Computed values

Compound	Case	Functional	Remark	Integrated IR absorption intensity per cell, polarised along the surface normal [km/mol]
α-cristobalite SiO2(101) with 4.9 single silanols per nm²	band of the torsion of OH bonded to Hf (one mode per cell) at the reacting site before the step Hf-O-H* + ZrCl4 → Hf-O-ZrCl3* + HCl (earlier: HfCl4 binds at O-H and loses Cl as HCl, then H2O replaces the grafted group's Cl with OH, releasing HCl (three times)), 1.6 nm² cell	r²SCAN+rVV10	not checked against measurements; less sure, as it couples to atoms that were held	23